First-principles data

Crystal  Symmetry  System  Functional  Remark  Result  expt.
Cu1 Pd1 Ti1  I4mm, tetragonal  -  optPBE-vdW  -  ΔH$_{f}$ -0.43 eV atom⁻¹  -
Au1 Sn1  P$\bar{6}$m2, hexagonal  using the AuAl cell parameters  LAK  -  calculated energy band gap 0.00 eV  unstrained Au1 Sn1 (B8_1, P63/mmc): band gap = 0 eV (a metal, no gap)
PbHg2ZnSe4  Pm  -  HSE  -  calculated energy band gap 0.92 eV  -
Ge1 S1 Se1 Sn1  R3m, rhombohedral  -  GGA-PBEsol  doubtful: it relaxed to a cell whose proportions differ from the given one's by over 8%  ΔH$_{f}$ -0.35 eV atom⁻¹  -